bare Ru(0001), reaction Al(iBu)3 → AlC4H9* + C4H9* + C4H9* (in which further bonds part too; Al(iBu)3 = triisobutylaluminium), 1.57 nm² cell
functional: r2SCAN+rVV10
remark: not checked against measurements; other bonds change too
adsorbed-product state energy with respect to the isolated reactants (with annealing of the surface): -4.05 eV

Mo(110) (clean surface), reaction MoO2Cl2 → MoO2Cl* + Cl* at a full inhibitor layer of 1-hexyne (bound by BuCCH → C6H9* + ½ H2; 5.9 per nm²), less one molecule per cell,, 1.54 nm² cell
functional: optB88-vdW//r2SCAN+rVV10
remark: not checked against measurements
reaction energy to the adsorbed products, relative to the separated reactants: -2.91 eV

dehydrated amorphous SiO2 with 1.4 free OH groups per nm² and strained, exposed Si atoms, reaction PCl3 → PCl2* + Cl* (opening one of the surface's Si-O bonds), 1.45 nm² cell
functional: rev-vdW-DF2//r2SCAN+rVV10
remark: not checked against measurements; one patch of a glass that a learned potential made; the slab has a lower form
reaction energy to the adsorbed products, relative to the separated reactants: -1.42 eV

formation of SiCl* and dmap* from SiClOCH(CH2N(CH3)2)(CH3)* on the Si-terminated (111) facet of NiSi2, dmap: 1-dimethylamino-2-propoxide
functional: optB88-vdW//rev-vdW-DF2
remark: not checked against measurements
ΔE_rxn (species adsorbed separately): -0.23 eV